Simulation summary

crystal	space group	theory	result
Ag$_{2}$TeS	P1	r²SCAN+rVV10	average electron effective mass 0.38 m_0
C6H14N2O2Si	P-1	hybrid DFT (HSE06)	calculated band gap 5.9 eV
Sn$_{3}$B$_{4}$O$_{9}$	P2$_{1}$/c	DFT (r2SCAN)	electron mass parallel to the b-axis 1.0 m_0; m$_{e}$* (2° from [001]) 1.1 m_0; m$_{e}$* at 2° from the (100) plane normal 3.6 m_0
Cs2Pr2ZrSe6	C2/m	r²SCAN+rVV10	electron mass parallel to the b-axis 0.39 m_0; m$_{e}$* at 22° from the (100) plane normal 0.86 m_0; electron effective mass at 11° from [10$\bar{1}$] 2.0 m_0